reaction AlH(CH3)2* → AlH(CH3)* + CH3* on Al-terminated RuAl(100) precovered with 3.1 (Cp) per nm², slab cell with a surface area of 1.61 nm² | rev-vdW-DF2 (remark: this method missed its lab check on clean surfaces' barriers; an adsorbed state may be short-lived; no saddle, and the path may rise further) | activation energy along the proposed path, from the adsorbed reactant 0.55 eV
the reaction HfNBr3* → HfBr3* + N* on Hf/N-terminated HfN(100) | optB88-vdW//rev-vdW-DF2 (remark: the same calculation in rev-vdW-DF2 missed its lab check; no saddle, and the path may rise further) | activation energy along the proposed path, from the adsorbed reactant 2.90 eV
the reaction RhCl(PF3)2* → Rh(PF3)2* + Cl* on Rh(111) precovered with 5.1 C2H5 per nm², 1.57 nm² cell | r²SCAN+rVV10//rev-vdW-DF2 (remark: the same calculation in rev-vdW-DF2 missed its lab check on clean surfaces' barriers; the barrier may be too high, as the path starts above the reactants' lowest state; no saddle was found on the path; the slab's lower magnetic state isn't used) | activation energy along the proposed path, from the adsorbed reactant 0.28 eV | apparent barrier along the proposed path, referenced to the gas-phase reactant -1.96 eV | adsorbate-induced change in the proposed pathway's maximum energy with respect to the clean surface (gas reference) 1.71 eV